Calculated properties

When monoclinic C6Cl2N2S4 (P21/c) (-1.2% biaxial strain in the (001) plane) is calculated with r2SCAN+D3(BJ), the mean electron effective mass is 1.44 m_e. When Ce2NiGe (P21/m) is calculated with MACE-MPA-0 (machine-learned potential), the lowest optical phonon at the zone centre (negative if imaginary) is 46.68 cm⁻¹. When orthorhombic Zr3Ir2PdZnIn2 (Amm2) is calculated with r2SCAN, the density of states within about 0.2 eV of the Fermi level is 0.530 states/eV per atom. When orthorhombic FeGeO3 (Cmcm) is calculated with vdW-DF-cx, the density of states within about 0.2 eV of the Fermi level is 0.566 states/eV per atom, the spin polarisation near the Fermi level is -98.81 % and the largest spin moment on one atom is 3.570 μB. When orthorhombic LaSc2Si4 (Immm) (-0.5% biaxial strain in the (001) plane) is calculated with SG4, the volume is 18.9 Å³/atom. When Fe6CN2 (P-31m) is calculated with PBEsol, the bulk modulus is 266 GPa. We ran rMS-RPBEl on Pt3Ni5 (R3m) (no spin) (remark: doubtful: it includes the strain energy of another functional's geometry) and found that its energy relative to the ferromagnetic start is 134.2 meV per Ni atom. We ran BEEF-vdW on rhombohedral GaBPAs (R3m) (+1.2% biaxial strain in the (0001) plane) and found that its theoretical smallest direct gap is 0.919 eV. We ran r2SCAN+SOC on tetragonal Pt5ZnSi (P4/mmm) and found that its volume is 15.1 Å³/atom. When tetragonal GaPd6Te (P4/mmm) is calculated with r2SCAN-L, the formation energy is -0.30 eV/atom. When orthorhombic Au2In (Pnma) is calculated with LDA, the density of states within about 0.4 eV of the Fermi level is 0.284 states/eV per atom. We ran r2SCAN+D3(BJ) on monoclinic SnZnO2 (P21/m) (at 5 GPa) and found that its lattice constant a is 4.657 Å, its lattice constant b is 3.294 Å, its lattice constant c is 7.197 Å, its density is 6.569 g/cm³, its mean distance to the nearest neighbour is 2.020 Å and its shortest distance from Sn to its first shell of neighbours is 2.087 Å. When rhombohedral BaSrTl2I6 (R3) (+3% uniaxial strain along [0001]) is calculated with r2SCAN, the lattice constant a is 8.650 Å, the lattice constant c is 23.43 Å, the density is 4.577 g/cm³, the mean distance to the nearest neighbour is 3.360 Å, the shortest distance from Tl to its first shell of neighbours is 3.502 Å and the longest distance from Tl to its first shell of neighbours is 3.556 Å. We ran r2SCAN on trigonal CsMnFeCl6 (P-31c) (remark: not the ground state) and found that its formation energy is -1.57 eV/atom. We ran AM05 on trigonal InAlPAs (P3m1) and found that its hole mass (harmonic mean over directions) is 0.183 m_e. As measured, unstrained SiO2 (phase not stated) has a band gap of 9.0 eV (300 K). We ran HSE06 on beta-cristobalite SiO2 (I-42d) (+6.75% shear strain between [100] and [001]) and found that its theoretical band gap is 7.40 eV.